Crystal, Space group, System, Method, Remark, Result
beta-Ga2O3, C2/m, "Ag on Ga's site, on the Ga site with 6 O neighbours at a mean 2.00 Å, net spin 1 μB at charge -1 and 0 μB at charge -2", HSE06, -, mass-weighted displacement ΔQ between the charge states (-1/-2) 3.89 amu^½ Å; largest displacement of an atom between the charge states (-1/-2) 0.31 Å
a-WO3 with 4.1 OH/nm² (W native oxide model), -, "reaction [C4H9S]* + MoCl5 → Cl* + [C4H9S]MoCl4 at a full inhibitor layer of butanethiol (bound by BuSH + OH* → C4H9S* + H2O; 4.1 per nm²), less one molecule per cell,, in-plane cell area 1.46 nm²", optB88-vdW//r2SCAN+rVV10, "not checked against measurements; from a constrained structure, not a true saddle; one patch of a glass that a learned potential made", transition-state energy (relative to the separated reactants) -0.12 eV; activation barrier (from the adsorbed state) 1.44 eV
ordered Hf0.5Zr0.5O2, #7, "substitutional Fe on the Hf site (Fe_Hf), polar orthorhombic phase, Hf and Zr in alternate (001) planes, charge +2, spin 2, about C1 symmetry, nucleus: Zr with 7 O at 2.01 to 2.35 Å, 3.28 Å from the atom with the most spin", PBEsol on HSE06 geometries, "not checked against measurements; a lower, rearranged state exists; the ground state is unsure", quadrupole coupling eQVzz/h of ⁹¹Zr 32.6 MHz
bare Cu(111) vs. a-SiO2 (4.1 OH/nm²), -, "initial uptake of HfCl4 after the inhibitor acetylacetone (enol) (100 Pa; a full layer wherever it stays), precursor gas at 10 Pa", transition-state theory on rev-vdW-DF2//r2SCAN+rVV10 (no better than guessing on published processes), "this method missed its lab check on sticking probabilities; first steps on ideal surfaces, not a film's selectivity; one patch of a glass that a learned potential made; the limits are for a further step that takes 1 s or no time; the slab has a lower form; this approach missed its lab check on selectivity; uptake on Cu(111) may be too high", lower limit of log10 of the uptake rate on Cu(111) over that on SiO2 (150 °C) -8.7; lower limit of log10 of the uptake rate on Cu(111) over that on SiO2 (250 °C) -9.8; lower limit of log10 of the uptake rate on Cu(111) over that on SiO2 (350 °C) -10.1; upper limit of log10 of the uptake rate on Cu(111) over that on SiO2 (150 °C) 0.1; upper limit of log10 of the uptake rate on Cu(111) over that on SiO2 (250 °C) 0.4; upper limit of log10 of the uptake rate on Cu(111) over that on SiO2 (350 °C) 0.9
Sn on Si's site in free-standing monolayer WSi2N4, -, -, dielectric-dependent range-separated hybrid r2SCAN, such values missed their lab check, transition level above valence band (0/-1) 1.11 eV; transition level below conduction band (0/-1) 2.15 eV; transition level relative to the vacuum level (0/-1) -4.68 eV
orthorhombic perovskite lead zirconate, #55, substitutional Er on the Zr site (Er_Zr), HSE06, this charge state isn't settled, "distance from the Er atom to its nearest neighbour, O (charge +3) 2.22 Å; displacement of the Er atom from the lattice site (charge +3) 0.08 Å; distance from the Er atom to its nearest neighbour, O (charge -1) 2.15 Å; displacement of the Er atom from the lattice site (charge -1) 0.04 Å"
H3PO4-induced aluminum–oxygen bond cleavage in [Al(OH)3–OSi(OH)3]⁻ (a molecular model of aluminum silicate) in aqueous medium, -, "3 additional explicit water molecules, 1 M etchant, pathway in which the metal first binds the incoming group", LC-ωPBE-D3(BJ)/SMD//B3LYP-D4, "this method missed its lab check; the metal has fewer neighbors than in many solids, so may react far more easily than its film; the metal may hold too few waters; ωB97M-V's barriers on metals are below measured ones; forms with a further bridge, which can be much lower, were left out", "Gibbs energy barrier at 25 °C (largest rise from the reactants or any minimum reached first) 44.6 kJ/mol; log10 of the Eyring rate per bond in s⁻¹ (25 °C, 1 mol/L of etchant) 5.0"
a-In–Ga–Zn–O with cation ratio In:Ga:Zn = 10:1:1, -, "In atom (bonded to 5 O at 2.10 to 2.18 Å) (the 3rd highest in coupling of 3 such), quenched sample no. 2, free of defects", r2SCAN with semicore states, "such values missed their lab check, which had only other elements; a learned potential made the glass", quadrupole coupling C_Q of ¹¹⁵In 184 MHz
amorphous In-Ga-Zn oxide (In:Ga:Zn = 2:1:3), -, "Zn atom (bonded to 4 O; 3.94 Å from the defect) at an O vacancy holding two H (charge 0; as two H on metals; the missing O was bonded to 1 In, 1 Ga and 2 Zn; nearest metals Ga at 1.9 Å, Zn at 2.1 Å, Zn at 2.1 Å, In at 2.4 Å and Zn at 3.3 Å)", r2SCAN, not checked against measurements; a learned potential made the glass; with the core hole its sign may differ, initial-state Zn 1s binding-energy shift (relative to its element's mean in the defect-free film) 0.79 eV; initial-state Zn 1s binding-energy shift (relative to the same atom without the defect) -0.02 eV
clean monoclinic ZrO2(-111) substrate after HfCl4 adsorption, -, "molecular adsorption, coverage 0.75 nm⁻²", r2SCAN+rVV10, "partly dissociated, with a bond stretched by over 18%", net Bader charge on the adsorbate -0.21 e; vacuum level shift on adsorption 0.94 eV
amorphous InGaZnO4, -, "Zn atom (with a share of the trapped electrons; neighbours O at 1.94, 2.14 and 2.19 Å; nearest metal In at 2.58 Å; 3.68 Å from the defect) at interstitial H (charge -1; as a hydroxyl; nearest metals Ga at 2.5 Å, Ga at 2.5 Å, Zn at 2.6 Å, Zn at 3.0 Å and In at 3.3 Å)", r2SCAN ΔSCF, "not checked against measurements; a learned potential made the glass; it may ionize in a larger cell; metals trap two of the electrons, and in HSE06 such forms are almost never as stable as charge +1; includes a lasting rearrangement of the glass; without the cell's charged background, about 0.2 eV higher per unit of positive charge", core-level Zn 2p binding-energy shift (relative to its element's mean in the defect-free film) -0.40 eV
gas-phase abstraction Ru(chd)(CO)3 + NH2 → Ru(cyclo[CH2CHCHCHCHCH])(CO)3 + NH3, -, "chd: 1,3-cyclohexadiene", ωB97X-D3(BJ), -, reaction entropy at 298 K and 1 bar 19.4 J/(mol K); zero-point contribution to the reaction enthalpy 2.7 kJ/mol
Mg in the Σ5 (001) twist grain boundary of FCC Cu, -, one solute per 0.64 nm² of boundary area, RPBE, only its sign in r2SCAN was checked against measurements, Rice-Wang change in the work of separation per solute atom (negative if embrittling) (solute at its most stable site on either fracture surface) -0.11 eV
a-In–Ga–Zn–O with cation ratio In:Ga:Zn = 1:2:1, -, "Zn atom (neighbours O at 1.91, 1.91 and 1.92 Å; nearest metal Zn at 3.08 Å; 2.05 Å from the defect) at an O vacancy (charge +1; the missing O was bonded to 2 In, 1 Ga and 1 Zn; nearest metals Zn at 2.1 Å, In at 2.2 Å, In at 2.3 Å, Ga at 2.5 Å and In at 3.3 Å)", LAK on r2SCAN geometries, a learned potential made the glass; this form is never the stable one in HSE06, net s spin on the atom (in its PAW sphere) 0.028 electrons; net p spin on the atom (in its PAW sphere) 0.035 electrons; net d spin on the atom (in its PAW sphere) 0.011 electrons
bare Co(0001) slab, -, "HfCl4 adsorbed on a full inhibitor layer of (dimethylamino)trimethylsilane (bound by SiMe3(NMe2) → SiC5H14N* + ½ H2; 2.0 per nm²), in-plane cell area 1.47 nm²", transition-state theory on optB88-vdW//r2SCAN+rVV10, not checked against measurements; it binds more strongly between the inhibitors; with estimated vibrations, Arrhenius activation energy of molecular desorption (250 °C) 0.67 eV; log10 of the rate constant of molecular desorption in s⁻¹ (150 °C) 8.5; log10 of the rate constant of molecular desorption in s⁻¹ (250 °C) 10.0; log10 of the rate constant of molecular desorption in s⁻¹ (350 °C) 11.0
monoclinic (P21/c) HfO2 with uncompensated vacancies on 3.12% of the O sites, -, "clamped to the polar phase's (001) plane at -2% biaxial strain, in its own lowest orientation, Hf32O62 cell", PBEsol, not checked against measurements, "mean static permittivity (at fixed strain) 17.8; static permittivity normal to the film (at fixed strain, with its long axis along the film's normal and its twofold axis in the film's plane) 15.1; mean optical permittivity 5.53; lowest principal static permittivity (at fixed strain) 14.8; middle principal static permittivity (at fixed strain) 18.8; highest principal static permittivity (at fixed strain) 19.8"
"tetragonal (P42/nmc) Hf0.5Zr0.5O2 co-doped with Al on 12.5% and Ce on 6.25% of the cation sites, with compensating vacancies on 3.12% of the O sites", -, "zero pressure, one Hf13Zr13Al4Ce2O62 SQS", HSE06 on r2SCAN+rVV10 geometries, "not checked against measurements; the tetragonal cell is distorted, and is tetragonal only on average", calculated band gap (counting any defect levels) 3.89 eV
"GaN (wurtzite), Lu content 33.3% of cation sites", -, "(0001)-oriented film at -2% biaxial strain, single Ga32Lu16N48 special quasirandom structure", PBEsol, the same calculation in HSE06 missed its lab check, calculated band gap (counting any defect levels) 2.12 eV
a-HfO2/a-InGa3Zn2O8 interface with a nearby oxygen vacancy, -, "2.0 Å deep in a-HfO2 from interface 2, bonded to 3 Hf, for E_F at the valence band edge of a-InGa3Zn2O8 and O2 molecules as the reservoir", HISS, one site in one model; not checked against measurements, formation energy (charge +1) 2.24 eV
a-In–Ga–Zn–O with cation ratio In:Ga:Zn = 3:1:2, -, "O atom (bonded to 3 Ga; 2.67 Å from the defect) at interstitial H (charge -1; as H on metal; nearest metals Zn at 1.7 Å, Ga at 1.8 Å, In at 2.6 Å, Ga at 3.2 Å and Zn at 3.2 Å)", r2SCAN, such values missed their lab check; a learned potential made the glass; usually not the lowest form at this charge, quadrupole coupling C_Q of ¹⁷O 5.08 MHz; field-gradient asymmetry η 0.15
4H-silicon carbide, #186, "substitutional Pt on the C site (Pt_C), polytype 4H, cubic (k) C lattice site, charge state q = +2", PBEsol (partly with r2SCAN force constants) + T-matrix, "not checked against measurements; the defect's scattering is probably a little low; a weak resonance can come from the cell's size; from a small supercell, whose images affect the defect strongly", resonant phonon-scattering frequency 1.8 THz
vapor-phase ligand redistribution TiF4 + Al(N(CH3)2)3 → Ti(N(CH3)2)F3 + Al(N(CH3)2)2F, -, -, PBE0-D3(BJ)//ωB97X-D3(BJ), not checked against measurements, reaction enthalpy at 298 K -34.1 kJ/mol
intermediate complex on the reactant side of the transition state for the gas-phase insertion MoOCl3 + SiCl2 → MoO(SiCl3)Cl2, -, doublet spin state, ωB97X-D3(BJ), -, entropy at 298 K and 1 bar relative to the separated reactants -189.9 J/(mol K); Mo-Cl distance (additional bond between the two reactants) 2.44 Å; Mo-Cl Mayer bond order (additional bond between the two reactants) 0.62; total Hirshfeld charge on the first reactant's atoms -0.01 e; net spin population on the first reactant's atoms 0.96
Br on S's site in free-standing monolayer 2H-MoS2, -, -, dielectric-dependent range-separated hybrid r2SCAN, a further charge may be stable, most stable charge with Fermi level in mid gap 1 e; highest stable charge 1 e; lowest stable charge -1 e
SiF2CH3* dissociation to CH3* + SiF2* over the Ru/Si-terminated CsCl-type RuSi(110) slab, -, -, harmonic transition-state theory on RPBE//rev-vdW-DF2, -, "log10 of the forward rate constant in s⁻¹ (200 °C) 0.0; log10 of the forward rate constant in s⁻¹ (300 °C) 2.2; log10 of the forward rate constant in s⁻¹ (400 °C) 3.7; log10 of the backward rate constant in s⁻¹ (300 °C, per site at unit coverages) 7.5"
"Br_Si in ZrSi2(021) (Si-terminated, top-plane site)", -, "axes c < a < b, Br relaxes off the site", r2SCAN+rVV10 on rescaled rev-vdW-DF2 geometries, the same calculation in rev-vdW-DF2 missed its lab check on pure metals, "substitution energy (Br taken from gaseous HBr minus ½ H2, Si returned to solid Si) -2.13 eV; segregation energy (from the like site 5.6 Å deep, negative if this site is favored) -4.60 eV"
one Zn atom filling a single Co vacancy 0.9 Å beneath the Co/Si-terminated (100) facet of CoSi, -, off-site relaxation of Zn, rev-vdW-DF2, this method missed its lab check on pure metals, "segregation energy (from the like site 4.3 Å deep, negative if this site is favored) -1.14 eV"
wurtzite GaN, P63mc, "Al on Ga's site next to interstitial F, charge +1, Cs symmetry, local vibrational mode: the 3rd highest of 7, mainly a stretch of N-F", r2SCAN, may lie within the host's longitudinal optical band, "share of the mode's kinetic energy (on the defect's F) 0.25; share of the mode's kinetic energy (on an N 1.85 Å from the defect's Al, the higher in share of 2 such) 0.19; share of the mode's kinetic energy (on an N 1.85 Å from the defect's Al, the lower in share of 2 such) 0.17; share of the mode's kinetic energy (on an N 1.87 Å from the defect's Al) 0.16; share of the mode's kinetic energy (on an N 1.53 Å from the defect's F) 0.10; share of the mode's kinetic energy (on a nearby N) 0.03"
a-HfO2 with an OH site density of 6.7 sites/nm², -, "reaction O-[C5H13O2Si]* + Hf(OtBu)4 → O-Hf(OtBu)3* + [C5H13O2Si]OtBu* (Hf(OtBu)4 = tetrakis(tert-butoxo)hafnium) at a full inhibitor layer of trimethoxy(propyl)silane (bound by Si(nPr)(OMe)3 + H* → SiC5H13O2* + CH4O; 2.5 per nm²), in-plane cell area 1.19 nm²", HSE06-D3(BJ)//r2SCAN+rVV10, not checked against measurements; one patch of a glass that a learned potential made; other bonds change too, reaction energy (from the separated reactants to the adsorbed products) 1.45 eV
CuCl2 (001), -, "reaction Cu* + 2 Cl* + CH3CN(g) → Cu vacancy + CuCl2(CH3CN)(g) at a top Cu atom (originally bonded to 4 Cl), 1.67 nm² slab cell", RPBE//r2SCAN+rVV10, not checked against measurements; a lower magnetic state may exist; its electronic state is in doubt, overall reaction energy per atom removed 0.74 eV
pair of identically oriented InSe monolayers undergoing interlayer slip from AbbA BccB to AbbA CaaC stacking, -, "+1% equibiaxial strain, bottom-up stacking notation, uppercase anions", LDA, not checked against measurements; the LDA lacks long-range dispersion, interlayer binding energy 10.55 meV/Å²
"amorphous Si3N4 with 4.3 NH2 and 4.3 NH per nm², carrying the product of Ru(chd)(CO)3 → Ru(chd)(CO)2* + CO", -, "reaction Ru(chd)(CO)2* + H2 → Ru(chd)(CO)(H2)* + CO (with the co-reactant's H-H bond parted), in-plane cell area 1.16 nm²", HSE06-D3(BJ)//r2SCAN+rVV10, not checked against measurements; its edge-sharing tetrahedra may be unusually reactive; one patch of a glass that a learned potential made; the slab has a lower form, reaction energy (from the separated reactants to the adsorbed products) 1.08 eV; reaction energy (from the separated reactants to the separated products) 1.40 eV; desorption energy of the gaseous product 0.32 eV